near-interface oxygen vacancy in a-SiO₂/a-InGaZnO₄, 3.1 Å into the amorphous InGaZnO4 from interface 2, at a site bonded to 1 Ga + 1 In + 1 Zn by TASK (remark: one site in one model; a metastable level in HSE06; the glass itself may hold the carrier; not converged with the cell's size; a lower structure may be missing; the same calculation in HSE06 missed its lab check) → transition level above valence band of amorphous InGaZnO4 (+2/+1) 1.53 eV
an O vacancy with added H and F near the interface of amorphous Al2O3 on amorphous InGaZnO4, 0.7 Å into the amorphous InGaZnO4 from interface 2 by TASK (remark: one site in one model; a metastable level in HSE06; the glass itself may hold the carrier; the same calculation in HSE06 missed its lab check) → transition level above valence band of amorphous InGaZnO4 (+1/0) 0.25 eV